Rb2La2SSe3 (P3m1) was studied in DFT (PBEsol), where its mean electron effective mass equals 0.66 m_e. Within v2-sregTM, C5Si4Ti (I-4, No. 82) is found to have a mean electron effective mass of 0.89 m_e.